ScIn2S4 [Imma], Sn substituting for In (4-fold site), 1 in 8; BEEF-vdW (remark: doubtful: it includes the strain energy of another functional's geometry); energy of substitution: -0.02 eV
Sn2AgSb3 [Cc, #9], neutral missing Sb atom (site 3 of 3), cell size N_atoms = 36; DFT-LDA; electronic DOS in a window of about ±0.4 eV centered on the Fermi energy: 0.244 states/eV per atom
HfAl2MgO6 [R3, #146]; r²SCAN0; calculated band gap: 8.22 eV
Ba4Bi2O [P21/m], neutral O vacancy, 28-atom cell; r²SCAN+D3(BJ) (remark: doubtful); total spin moment per cell: 0.250 μB; largest on-site spin moment: 0.048 μB
Zn2Ca2SrBaN4 [Amm2, #38]; r²SCAN+SOC; heat of formation: -0.68 eV per atom
AlAgCo2 [P-6m2, #187], (11-20) surface, 8.0 Å thin film; EAM (force field); surface energy γ: 1.41 J m-2
Ru3Nb [I4/mmm, #139], Ir substituting for Ru (site 2 of 2), sublattice concentration 1/24; DFT (PBEsol); energy of substitution: -0.78 eV
B4PAs2Sb [Pmm2], neutral P vacancy, 32-atom cell; r2SCAN meta-GGA (remark: doubtful); total spin moment per cell: 0.500 μB; largest on-site spin moment: 0.244 μB
Sn9Y2Sr [P4/mmm, #123], In substituting for Sn (site 1 of 4), sublattice concentration 1/18; r2SCAN meta-GGA; doped-site bond distance d_avg, averaged over the 12 nearest neighbours: 3.397 Å; relative variation of the volume per atom: -0.190 %
half-Heusler NiTiSb, (110) surface, 12.5 Å thin film; r2SCAN meta-GGA; average nearest-neighbor distance: 2.502 Å; z_max − z_min of the slab's atomic positions: 10.83 Å; shortest interatomic contact: 2.368 Å
Ag2SiTe3 [Cmc21], (010) surface, 7.6 Å film; HSE06 hybrid DFT; CBM depth below vacuum: 3.82 eV
Al16Ir2TiHf3 [I4mm, #107]; r²SCAN+D3(BJ)-ATM; heat of formation: -0.54 eV per atom
cubic double perovskite strontium aluminum niobate, Te substituting for Al, sublattice concentration 1/4; DFT (PBEsol); energy of substitution: 9.17 eV
MoVAs4 [Cm, #8], Sn substituting for As (next to 3 As, 2 Mo and 1 V), sublattice concentration 1/24; r2SCAN meta-GGA; energy of substitution: 0.79 eV
Nb2TiSb [P42/mmc, #131], neutral Ti-on-Nb antisite, cell size N_atoms = 32; HSE06 hybrid DFT; electronic DOS in a window of about ±0.4 eV centered on the Fermi energy: 0.843 states/eV per atom
Pt3Ba2, (110) thin film, approximately 7 Å thick, with Ag on the outermost Pt sites; DFT-LDA; calculated band gap: 0.00 eV
PtNi2Zr5 [P-4m2, #115]; vdW-DF3-opt1; calculated band gap: 0.00 eV
Ga8PdMg2 [P4/mmm, #123], neutral missing Ga atom (site 2 of 3), cell size N_atoms = 33; r2SCAN meta-GGA; electronic DOS in a window of about ±0.4 eV centered on the Fermi energy: 0.331 states/eV per atom
ScLiSi2O6 pyroxene [C2/c, #15]; HSE06 hybrid DFT; calculated maximum gap around the Fermi energy: 7.107 eV; calculated energy separation between the highest filled and lowest empty states: 7.107 eV
AlMo2Ti [F-43m, #216]; PET-OMat-S (machine-learned potential); incompressibility: 174 GPa
SrLi4As2 [R-3m, #166]; DFT (PBEsol); cell volume per atom: 18.7 Å3/atom
Bi2RhY [C2/m, #12]; PET-OMat-S (machine-learned potential); cell volume per atom: 25.3 Å3/atom
Sn2HfSe6 [P-3m1, #164], neutral Se-on-Sn antisite, 36 atoms per supercell, pure elements as reference; DFT (PBEsol) (remark: doubtful: it includes the strain energy of another functional's geometry); formation energy: 1.21 eV
Zn6S5Se [C2, #5]; HLE17; calculated maximum gap around the Fermi energy: 2.979 eV; calculated energy separation between the highest filled and lowest empty states: 2.979 eV
BaCa4Pd5 [P4/mmm], Au substituting for Pd (13-fold site), 1 in 20; r2SCAN meta-GGA; electronic DOS in a window of about ±0.4 eV centered on the Fermi energy: 0.302 states/eV per atom
Cd2Hg3Zn2Te7 [Cm]; HSE06 hybrid DFT; calculated maximum gap around the Fermi energy: 0.578 eV; calculated energy separation between the highest filled and lowest empty states: 0.578 eV
PdGa [P213], (001) surface, 7.3 Å film; PET-OMat-S (machine-learned potential); surface energy γ: 1.02 J m-2
ZnCd4Mg3O8 [Pmm2, #25]; N12; calculated maximum gap around the Fermi energy: 0.805 eV; calculated energy separation between the highest filled and lowest empty states: 0.805 eV
MoCo2Si3 [R3m, #160]; MACE-MPA-0 (machine-learned potential); cell volume per atom: 13.8 Å3/atom
SnNi6TeSe [I4mm, #107], (100) surface, 3.7 Å thin film; DFT (PBEsol); work function Φ: 4.53 eV
B5N3As2 [Cm], Sb substituting for As (site 1 of 2), 1 in 6; DFT (PBEsol); energy of substitution: 2.97 eV
FeB-type zirconium monogermanide, (110) surface, 3.4 Å thin film; r²SCAN+D3(BJ); work function Φ: 3.71 eV